Formula & Symmetry & Case & Functional & Remark & Result \\
\hline
GaAu$_{2}$Gd$_{2}$P & P-6m2 & under an applied pressure of 8 GPa & PBEsol & - & unit-cell parameter a 4.270 angstrom; cell parameter along the c axis 7.221 angstrom; density 11.79 g/cm3; average nearest-neighbor distance 2.657 angstrom; smallest first-neighbour distance of gallium 2.465 angstrom; longest Ga bond length in the first coordination shell 2.465 angstrom \\
LiICl$_{2}$ & R-3m & - & MACE-MPA-0 (machine-learned potential) & - & minimum optical phonon frequency ω$_{min}$ at the Γ point (imaginary modes negative) -183.2 1/cm \\
ScInGa2O6 & P3m1 & at 6 GPa & PBEsol & - & minimum optical phonon frequency ω$_{min}$ at the Γ point (imaginary modes negative) 80.30 1/cm; orientationally averaged electronic relative permittivity ε$_{r}$,∞ 4.559; isotropically averaged refractive index n(λ → ∞) 2.135; optical anisotropy Δn (n$_{e}$ − n$_{o}$) -0.032 \\
AlB2-type YB2 & P6/mmm & -2% uniaxial strain along [11-20] & PBEsol & - & minimum optical phonon frequency ω$_{min}$ at the Γ point (imaginary modes negative) 355.5 1/cm \\
baddeleyite-type NbNO & P2$_{1}$/c & (001) biaxial strain, ε = +3% & PBEsol & doubtful & electron band mass 1.27 m0 \\
BiSe & P6$_{3}$/mmc & - & PBE+D4 & - & near-Fermi-level density of states (DOS, window half-width ≈ 0.2 eV) 0.496 states/eV per atom; average v$_{F}$ 8.403 10⁵ m/s \\
FePtPdNi & Pmmm & -1% uniaxial strain along [001] & optB86b-vdW & - & near-Fermi-level density of states (DOS, window half-width ≈ 0.2 eV) 0.928 states/eV per atom; average v$_{F}$ 2.840 10⁵ m/s; spin polarization near E$_{F}$ -59.34 %; largest atomic spin magnetic moment 3.150 μB \\
Al2BiO6Sc & R3 & - & PBEsol & - & volume 10.4 Å³ per atom \\